formula, theory, remark, result
AgTa0.25Sb0.75O3/PbTiO3 on PbTiO3(001), a dielectric-dependent hybrid with spin–orbit coupling, this method failed a lab check: barrier for electrons, CBM of PbTiO3 relative to AgTa0.25Sb0.75O3 0.950 eV
Y0.5Bi0.5InO3/Ba0.5Pb0.5TiO3 on KTaO3(001), a dielectric-dependent hybrid with spin–orbit coupling, this method failed a lab check: barrier for electrons, CBM of Ba0.5Pb0.5TiO3 relative to Y0.5Bi0.5InO3 -1.50 eV
interface of In0.125Ga0.875Sb with InAs (substrate: GaSb(001)), HSE06 with spin–orbit coupling, -, CBM of InAs relative to In0.125Ga0.875Sb -0.807 eV; VBM of In0.125Ga0.875Sb relative to InAs 0.616 eV; calculated band gap Eg of In0.125Ga0.875Sb 0.453 eV; calculated band gap Eg of InAs 0.263 eV
interface of InAs0.5P0.5 with InP (substrate: InP(110)), HSE06 with spin–orbit coupling, -, CBM of InP relative to InAs0.5P0.5 0.181 eV; VBM of InAs0.5P0.5 relative to InP 0.343 eV; calculated band gap Eg of InAs0.5P0.5 0.860 eV; calculated band gap Eg of InP 1.38 eV
interface of In0.375Ga0.625As0.4375Sb0.5625 with Al0.25Ga0.75As0.5Sb0.5 (substrate: InAs0.875P0.125(001)), HSE06 with spin–orbit coupling, -, CBM of Al0.25Ga0.75As0.5Sb0.5 relative to In0.375Ga0.625As0.4375Sb0.5625 0.287 eV; VBM of In0.375Ga0.625As0.4375Sb0.5625 relative to Al0.25Ga0.75As0.5Sb0.5 0.0599 eV; calculated band gap Eg of In0.375Ga0.625As0.4375Sb0.5625 0.355 eV; calculated band gap Eg of Al0.25Ga0.75As0.5Sb0.5 0.702 eV
interface of Si0.53125Ge0.46875 with Si0.96875Sn0.03125 (substrate: Si0.5Ge0.5(001)), HSE06 with spin–orbit coupling, -, CBM of Si0.96875Sn0.03125 relative to Si0.53125Ge0.46875 -0.337 eV; VBM of Si0.53125Ge0.46875 relative to Si0.96875Sn0.03125 0.205 eV; calculated band gap Eg of Si0.53125Ge0.46875 0.955 eV; calculated band gap Eg of Si0.96875Sn0.03125 0.824 eV
interface of Al0.125Ga0.875N with Al0.4375Ga0.5625N (substrate: AlN(0001)), HSE06 with spin–orbit coupling, -, CBM of Al0.4375Ga0.5625N relative to Al0.125Ga0.875N 0.398 eV; calculated band gap Eg of Al0.125Ga0.875N 3.58 eV; calculated band gap Eg of Al0.4375Ga0.5625N 4.26 eV
ZnSe0.3125Te0.6875/Zn0.5Cd0.5Se on InP(001), HSE06 with spin–orbit coupling, -, CBM of Zn0.5Cd0.5Se relative to ZnSe0.3125Te0.6875 -0.852 eV; VBM of ZnSe0.3125Te0.6875 relative to Zn0.5Cd0.5Se 0.748 eV; calculated band gap Eg of ZnSe0.3125Te0.6875 1.85 eV; calculated band gap Eg of Zn0.5Cd0.5Se 1.75 eV
interface of In0.1875Ga0.8125As with Al0.0625Ga0.9375As0.75Sb0.25 (substrate: GaAs(001)), HSE06 with spin–orbit coupling, -, CBM of Al0.0625Ga0.9375As0.75Sb0.25 relative to In0.1875Ga0.8125As 0.268 eV; VBM of In0.1875Ga0.8125As relative to Al0.0625Ga0.9375As0.75Sb0.25 -0.277 eV; calculated band gap Eg of In0.1875Ga0.8125As 1.03 eV; calculated band gap Eg of Al0.0625Ga0.9375As0.75Sb0.25 1.03 eV
interface of Zn0.1875Mg0.8125S0.75Te0.25 with Hg0.3125Zn0.6875S0.5Se0.5 (substrate: GaAs(001)), HSE06 with spin–orbit coupling, -, CBM of Hg0.3125Zn0.6875S0.5Se0.5 relative to Zn0.1875Mg0.8125S0.75Te0.25 -1.16 eV; VBM of Zn0.1875Mg0.8125S0.75Te0.25 relative to Hg0.3125Zn0.6875S0.5Se0.5 0.00424 eV; calculated band gap Eg of Zn0.1875Mg0.8125S0.75Te0.25 2.80 eV; calculated band gap Eg of Hg0.3125Zn0.6875S0.5Se0.5 1.64 eV
interface of In0.5Ga0.5As with Al0.5625Ga0.4375As0.5625Sb0.4375 (substrate: In0.25Al0.75As(001)), HSE06 with spin–orbit coupling, -, CBM of Al0.5625Ga0.4375As0.5625Sb0.4375 relative to In0.5Ga0.5As 0.821 eV; VBM of In0.5Ga0.5As relative to Al0.5625Ga0.4375As0.5625Sb0.4375 -0.114 eV; calculated band gap Eg of In0.5Ga0.5As 0.727 eV; calculated band gap Eg of Al0.5625Ga0.4375As0.5625Sb0.4375 1.43 eV
interface of GaAs with In0.1875Al0.25Ga0.5625As0.4375P0.5625 (substrate: In0.1875Al0.25Ga0.5625As0.4375P0.5625(001)), HSE06 with spin–orbit coupling, -, CBM of In0.1875Al0.25Ga0.5625As0.4375P0.5625 relative to GaAs 0.259 eV; VBM of GaAs relative to In0.1875Al0.25Ga0.5625As0.4375P0.5625 0.390 eV; calculated band gap Eg of GaAs 1.34 eV; calculated band gap Eg of In0.1875Al0.25Ga0.5625As0.4375P0.5625 1.99 eV
In0.25Ga0.75As/In0.375Al0.5Ga0.125As on In0.25Al0.75As(001), HSE06 with spin–orbit coupling, -, CBM of In0.375Al0.5Ga0.125As relative to In0.25Ga0.75As 0.421 eV; VBM of In0.25Ga0.75As relative to In0.375Al0.5Ga0.125As 0.245 eV; calculated band gap Eg of In0.25Ga0.75As 0.860 eV; calculated band gap Eg of In0.375Al0.5Ga0.125As 1.53 eV
β-Al1.5In0.25Ga0.25O3/β-Al0.75Ga1.25O3 on β-Al1.5In0.25Ga0.25O3(−201), a dielectric-dependent hybrid with spin–orbit coupling, -, CBM of β-Al0.75Ga1.25O3 relative to β-Al1.5In0.25Ga0.25O3 -0.412 eV; calculated band gap Eg of β-Al1.5In0.25Ga0.25O3 6.36 eV; calculated band gap Eg of β-Al0.75Ga1.25O3 5.93 eV
interface of GaAs0.6875P0.3125 with GaAs (substrate: GaAs(001)), HSE06 with spin–orbit coupling, -, CBM of GaAs relative to GaAs0.6875P0.3125 -0.163 eV; VBM of GaAs0.6875P0.3125 relative to GaAs -0.0823 eV; calculated band gap Eg of GaAs0.6875P0.3125 1.55 eV; calculated band gap Eg of GaAs 1.30 eV
AlAs/Hg0.0625Zn0.9375Se on Hg0.0625Zn0.9375Se(110), HSE06 with spin–orbit coupling, this method failed a lab check: barrier for electrons, CBM of Hg0.0625Zn0.9375Se relative to AlAs -0.327 eV